According to r2SCAN+rVV10//rev-vdW-DF2, adsorbed SiHI on Mo(110) (remark: the same calculation in rev-vdW-DF2 missed its lab check; some starts fell apart, so it may be short-lived) has a formation energy taking SiH4(g), HI(g) and H2(g) as reference states of -2.95 eV.
According to r2SCAN+rVV10//rev-vdW-DF2, NH2CH2CH2NH adsorbed on Al/Ni-terminated NiAl(110) (remark: the same calculation in rev-vdW-DF2 missed its lab check) has a formation energy taking NH3(g), CH4(g) and H2(g) as reference states of 1.23 eV.
According to optB88-vdW//rev-vdW-DF2, Ni(CH2CCH2)* on the Ni-terminated δ-Ni2Si(100) surface (axes b < a < c) (remark: the same calculation in rev-vdW-DF2 missed its lab check) has a formation energy (reference species: Ni(s), CH4(g), H2(g)) of 3.02 eV.
According to HSE06 (relaxed in HSE06), amorphous indium gallium zinc oxide (In:Ga:Zn = 5:1:6 in atomic ratio) with interstitial oxygen (at a site where it rests at charge 0 as a peroxide ion, with O bonded to Zn at 2.15 Å, In at 2.26 Å, Zn at 2.45 Å, and O bonded to Zn at 2.01 Å, In at 2.23 Å, Ga at 2.32 Å, Fermi level at the conduction band minimum, against ½O2) (remark: a learned potential made the glass; not checked against measurements, and a related check on crystals missed; one site in one model; includes a lasting rearrangement of the glass) has a formation energy in charge state -1 of 0.90 eV.
At the HISS level, a near-interfacial V_Si center in a Si4O5N2-on-Si(001) stack (in Si, 3.3 Å from interface 2, site coordinated by 4 Si, EF at the Si VBM, chemical potential referenced to Si) (remark: one site in one model; includes a wider rearrangement of the stack; the carrier is trapped on other atoms nearby; not converged with the cell's size; not checked against measurements) shows a defect formation energy in charge state +1 of 2.71 eV.
According to RPBE//rev-vdW-DF2, Ti(C2H4)Cl3 adspecies on the Al termination of Al3Ti(110) (remark: the same calculation in rev-vdW-DF2 missed its lab check) has a formation energy referenced to solid Ti and gas-phase CH4, HCl and H2 of -2.20 eV.
According to RPBE//rev-vdW-DF2, star-C4 adsorbed on Si-terminated C54-TiSi2(111) (star-C4: three bare carbon atoms around a fourth) (remark: the same calculation in rev-vdW-DF2 missed its lab check) has a ΔEf [CH4(g)/H2(g) reference] of 8.01 eV.
According to HISS, interstitial H near the interface of Si0.5Ge0.5 strained to Si(001) (8.1 Å into the Si0.5Ge0.5 from interface 1, bonded to 1 Ge + 1 Si at charge +1, bonded to 1 Si at charge -1, Fermi level at the VBM of Si0.5Ge0.5, against H2 molecules) (remark: one site in one model; not checked against measurements) has a defect formation energy in charge state +1 of 1.20 eV, a defect formation energy in charge state 0 of 2.05 eV and a defect formation energy in charge state -1 of 2.16 eV.
According to r²SCAN, amorphous indium zinc oxide (1:1 In:Zn) with one O replaced by N (site: O, original coordination: 2 Zn (1.87, 1.95 Å) + 1 In (2.03 Å), Fermi level: CBM, reference states: ½N2 and ½O2) (remark: a learned potential made the glass; not checked against measurements, and a related check on crystals missed; one site in one model) has a formation energy in charge state +1 of 4.89 eV and a formation energy in charge state -1 of 4.32 eV.
At the r2SCAN+rVV10//rev-vdW-DF2 level, adsorbed Ir(CO) on Ir(111) (remark: the same calculation in rev-vdW-DF2 missed its lab check) shows a formation energy referenced to solid Ir and gas-phase CH4, H2O and H2 of 2.50 eV.
At the DD-PBE0 level, amorphous indium gallium zinc oxide (In:Ga:Zn = 3:2:1 in atomic ratio) with interstitial oxygen (at a site where it rests at charge 0 as a peroxide ion, with O bonded to Ga at 1.97 Å, Ga at 2.02 Å, Zn at 2.15 Å, and O bonded to In at 2.18 Å, Zn at 2.24 Å, Fermi level at the conduction band minimum, against ½O2) (remark: a learned potential made the glass; not checked against measurements, and a related check on crystals missed; one site in one model) shows a formation energy in charge state 0 of 0.95 eV and a formation energy in charge state -2 of -1.18 eV.
At the HISS level, interstitial fluorine in amorphous indium zinc oxide (In:Zn = 5:1) (site where it relaxes to a fluoride ion in charge state -1, F coordinated to two In atoms at 2.14 and 2.21 Å, EF at the CBM, relative to ½F2) (remark: a learned potential made the glass; not checked against measurements; one site in one model) shows a formation energy in charge state -1 of -3.55 eV.
At the HSE06 level, amorphous indium gallium oxide (1:5 In:Ga) with one O replaced by F (mean over 3 sites with 3 Ga around the defect's anion, Fermi level at the conduction band minimum, against ½F2 and ½O2) (remark: a learned potential made the glass; not checked against measurements; some of its traps are shallow in r2SCAN, and may ionise in a larger cell) shows a formation energy in charge state -1 of 0.56 eV.
According to r²SCAN, the nitrogen-on-oxygen substitutional defect in InGaZnO4 (amorphous, 3 K/ps cooling) (O site originally coordinated by Ga (1.84 Å) and two In (2.06, 2.12 Å), EF at the CBM, referenced to ½N2 and ½O2) (remark: a learned potential made the glass; not checked against measurements, and a related check on crystals missed; one site in one model) has a formation energy in charge state +1 of 5.46 eV and a formation energy in charge state -1 of 3.96 eV.
At the optB88-vdW//rev-vdW-DF2 level, adsorbed NH2 on Rh(211) (remark: the same calculation in rev-vdW-DF2 missed its lab check) shows a ΔEf [NH3(g)/H2(g) reference] of -1.00 eV.
At the r2SCAN+rVV10//rev-vdW-DF2 level, Al(CH3)2ClI* on Al/Sc-terminated Al3Sc(111) (remark: the same calculation in rev-vdW-DF2 missed its lab check; some starts fell apart, so it may be short-lived) shows an E_form (ref. Al(s), CH4(g), HCl(g), HI(g), H2(g)) of -2.84 eV.
According to RPBE//rev-vdW-DF2, SiCl2OC(CH3)(CHC(CH3)(O)) on CoSi2(111) terminated by silicon (remark: the same calculation in rev-vdW-DF2 missed its lab check) has a formation energy with respect to gaseous CH4, H2O, SiH4, HCl and H2 of 4.62 eV.
According to RPBE//rev-vdW-DF2, the Al(CH3CH(CH2)CH3)F adsorbate on the CoAl(110) slab with a terminating layer of Al and Co (remark: the same calculation in rev-vdW-DF2 missed its lab check) has a formation energy referenced to solid Al and gas-phase CH4, HF and H2 of 0.88 eV.
According to optB88-vdW//rev-vdW-DF2, Al(N(CH3)2)2Cp adsorbed on Al-terminated Al3Ta(110) (remark: the same calculation in rev-vdW-DF2 missed its lab check) has a formation energy relative to gas-phase Al(N(CH3)2)2Cp of -3.08 eV and a formation energy referenced to solid Al and gas-phase CH4, NH3 and H2 of 5.84 eV.
According to rev-vdW-DF2, CH3CH2CH2* on Al/Ir-terminated IrAl(110) (remark: this method missed its lab check) has a ΔEf [CH4(g)/H2(g) reference] of 1.54 eV.
At the HISS level, an O vacancy near the interface of nitrided SiO2 on the polar faces of 4H-SiC (3.0 Å into the amorphous SiO2 from interface 1, the Si face, (0001), of 4H-SiC against nitrided SiO2, at a site bonded to 2 Si, Fermi level at the VBM of 4H-SiC, against O2 molecules) (remark: one site in one model; a lower state of another sort isn't counted; not checked against measurements) shows a defect formation energy in charge state +2 of 2.52 eV.
At the optB88-vdW//rev-vdW-DF2 level, SiH2CH3 adsorbed on Si-terminated MnP-type RhSi(011) (axes b < a < c) (remark: the same calculation in rev-vdW-DF2 missed its lab check) shows a formation energy taking CH4(g), SiH4(g) and H2(g) as reference states of -0.93 eV.
According to rev-vdW-DF2, Ti(CH3NCH2)* on N/Ti-terminated TiN(100) (remark: this method missed its lab check) has a formation energy referenced to solid Ti and gas-phase CH4, NH3 and H2 of 2.55 eV.
At the r²SCAN level, an interstitial O2 molecule in amorphous In-Ga-Zn oxide (In:Ga:Zn = 1:3:2) (at a site beside a void where it rests at charge 0 as a triplet O2 molecule, with O bonded to no metal, and O bonded to no metal, Fermi level at the conduction band minimum, against O2 gas) (remark: a learned potential made the glass; not checked against measurements, and a related check on crystals missed; without dispersion; one site in one model) shows a formation energy in charge state 0 of 0.65 eV, a formation energy in charge state -1 of 0.30 eV and a formation energy in charge state -2 of 0.20 eV.
At the r²SCAN level, H_i in the interfacial region of Si3N4 on Si(001) (1.3 Å into the amorphous Si3N4 from interface 2, bonded to 1 N at charge +1, bonded to 1 Si at charge -1, Fermi level at the VBM of Si, against H2 molecules) (remark: one site in one model; its depth differs with its charge; not checked against measurements) shows a defect formation energy in charge state -1 of 1.22 eV.
At the rev-vdW-DF2 level, MoO adspecies on the Si termination of Mo3Si(110) (remark: this method missed its lab check) shows a formation energy (reference species: Mo(s), H2O(g), H2(g)) of -0.09 eV.
At the rev-vdW-DF2 level, acac adsorbed on Ru(10-15) (acac: acetylacetonate) (remark: this method missed its lab check) shows a formation energy taking CH4(g), H2O(g) and H2(g) as reference states of 2.91 eV.
At the r²SCAN level, self-trapped holes (a peroxide at charge +2) in amorphous Ga-Zn oxide (Ga:Zn = 1:5) (on atoms within a few Å of an O site at the top of the valence band, originally bonded to Zn at 1.91 Å, Zn at 1.92 Å, Zn at 2.06 Å, Zn at 2.08 Å, Fermi level at the conduction band minimum, against the perfect film) (remark: a learned potential made the glass; not checked against measurements, and a related check on crystals missed; one site in one model; the holes would rather be in the valence band) shows a formation energy in charge state +2 of 3.70 eV.
At the HSE06 level, interstitial molecular N2 in amorphous indium zinc oxide (In:Zn = 1:2) (at a site beside a void where it rests at charge 0 as an N2 molecule, with N bonded to In at 2.40 Å, and N bonded to Zn at 2.35 Å, Fermi level at the conduction band minimum, against N2 gas) (remark: a learned potential made the glass; not checked against measurements; without dispersion; one site in one model) shows a formation energy in charge state 0 of 1.64 eV.
At the RPBE//rev-vdW-DF2 level, the cyclo[C(CH3)(Si)CHCHCHCH] ring adsorbed on Si-terminated PtSi(011) (b < a < c setting) (remark: the same calculation in rev-vdW-DF2 missed its lab check) shows a formation energy taking CH4(g), SiH4(g) and H2(g) as reference states of 7.03 eV.
At the HISS level, an O vacancy near the monoclinic-HfO2(001)/amorphous-SiO2 interface (1.9 Å into the amorphous SiO2 from interface 2, at a site bonded to 2 Si, Fermi level at the VBM of monoclinic HfO2, against O2 molecules) (remark: one site in one model; a nearby site is lower; a lower state of another sort isn't counted; not checked against measurements) shows a defect formation energy in charge state +2 of -0.73 eV.
According to optB88-vdW//rev-vdW-DF2, the Cu(111) surface with adsorbed Cu(CF3C(O)CC(CF3)O) (remark: the same calculation in rev-vdW-DF2 missed its lab check) has an E_form (ref. Cu(s), H2O(g), CH4(g), HF(g), H2(g)) of 10.17 eV.